DFT results

| Crystal | Space group | System | Theory | Remark | Result |
|---|---|---|---|---|---|
| h-BN | P63/mmc | interstitial P | HSE06 | a lower state may be missing; the host's gap may be too narrow; this method missed its lab check | (3+/2+) level relative to the valence band maximum 0.42 eV; (3+/2+) level's depth below the conduction band minimum 5.10 eV; (2+/+) level relative to the valence band maximum 0.74 eV; (2+/+) level's depth below the conduction band minimum 4.78 eV; (+/0) level relative to the valence band maximum 1.85 eV; (+/0) level's depth below the conduction band minimum 3.67 eV |
| V_O in a-InGaZnO4 (cooling rate 3 K/ps) | - | averaged over O sites with O–Ga coordination number 3 | r²SCAN | a learned potential made the glass; not checked against measurements | E − ⟨E⟩ over O sites at q = +2 0.35 eV |
| amorphous In-Ga-Zn-O (In:Ga:Zn = 1:3:6) | - | O atom (bonded to 2 Ga and 2 Zn at 1.83 to 2.47 Å), melt-quench model no. 4, without defects | r²SCAN | such values missed their lab check; a learned potential made the glass | C_Q(¹⁷O) 3.45 MHz; EFG asymmetry parameter η 0.66 |
| amorphous In-Ga-Zn-O (In:Ga:Zn = 4:1:1) | - | O atom (bonded to 2 Ga and 1 Zn; 2.48 Å from the defect) at an O vacancy holding one H (charge -1; as H on metal; the missing O was bonded to 1 In and 2 Ga; nearest metals Zn at 1.7 Å, In at 1.8 Å, In at 2.3 Å, In at 2.4 Å and Ga at 3.5 Å) | r²SCAN | not checked against measurements; a learned potential made the glass; metals trap two of the electrons, and in HSE06 such forms are almost never as stable as charge +1; without the cell's charged background, about 0.2 eV higher per unit of positive charge; with the core hole its sign may differ | initial-state chemical shift of the O 1s binding energy from its mean in the defect-free film 0.14 eV; initial-state chemical shift of the O 1s XPS binding energy from the same atom's defect-free value -0.14 eV |